{"compound": "hexagonal La2O3", "system": "pair made of a vacancy on the oxygen sublattice and a vacancy on the oxygen sublattice, charge +1, spin 1/2, on the O site with 6 La at a mean 2.73 Å and the O site with 4 La at a mean 2.39 Å, about Cs symmetry, nucleus: La with 6 O at 2.33 to 2.74 Å, 6.94 Å from the atom with the most spin", "method": "DD-PBE0 on HSE06 geometries", "remark": "hardly checked against measurements for such a metal; the orbital term is left out, and may be large; the isotropic part lacks core polarization", "¹³⁹La Fermi contact hyperfine coupling [MHz]": 76.3, "anisotropic ¹³⁹La hyperfine coupling constant b (A∥ = a + 2b) [MHz]": 14.3}